Simulation summary

Ga8Ta7VF48 (P1, No. 1) by r2SCAN → energy of formation -3.01 eV/atom
Sc5As4Te (Immm, No. 71) by r2SCAN+rVV10 → energy of formation -1.57 eV/atom
Sm3AlO6 (R-3, No. 148) by r2SCAN → energy of formation -3.57 eV/atom
BeCdSi2As4 (I-4) by HSE06 → energy of formation -0.20 eV/atom
Hg4MnTe4S (I-4, No. 82) by r2SCAN+rVV10 → energy of formation -0.23 eV/atom
Sc2Ru12P7 (P-6, No. 174) by r2SCAN → energy of formation -0.78 eV/atom
La8Rh5Cu (I-4, No. 82) by r2SCAN → energy of formation -0.64 eV/atom
La3Cu28GeO48 (Cm, No. 8) by r2SCAN+U → energy of formation -0.87 eV/atom
Ra4OF6 (P4_2/nmc, No. 137) by r2SCAN → energy of formation -3.76 eV/atom
15R-ZnS by r2SCAN+rVV10 → energy of formation -0.97 eV/atom; vs lab value: ZnS (sphalerite, F-43m): formation enthalpy -206 kJ/mol (298 K)
GeAsSe (Pnna, No. 52) by r2SCAN+rVV10 → energy of formation -0.20 eV/atom
LaRu3B2 (P6/mmm, No. 191) by PBEsol → energy of formation -0.41 eV/atom
YNi7O12 (Im-3, No. 204) by r2SCAN → energy of formation -1.40 eV/atom
HfSn15O32 (Fmmm) by B3LYP → energy of formation -1.79 eV/atom
laitakarite (Bi4Se3) by r2SCAN+D4 → energy of formation -0.31 eV/atom
CaPt3O6 (Cmmm, No. 65) by r2SCAN+rVV10 → energy of formation -1.28 eV/atom
Er2Zr3Sn4 (P63/mcm) by r2SCAN → energy of formation -0.62 eV/atom
Mn2Fe3Al4 (P-3m1, No. 164) by r2SCAN → energy of formation -0.23 eV/atom
Sc3Sb2Se (P-3m1, No. 164) by r2SCAN+rVV10 → energy of formation -1.36 eV/atom
MgCd15O16 (Im-3m, No. 229) by HSE06 → energy of formation -1.13 eV/atom
2H-TaTe2 by r2SCAN+rVV10 → energy of formation -0.40 eV/atom
CuAl8 (I4/mmm, No. 139) by r2SCAN → energy of formation -0.02 eV/atom
corundum-type In2O3 (R-3c, No. 167) by HSE06 → energy of formation -1.61 eV/atom; vs lab value: formation enthalpy -925.92 kJ/mol (α, 298 K)
La2Pd2O7 (Fd-3m) by r2SCAN+rVV10 → energy of formation -2.07 eV/atom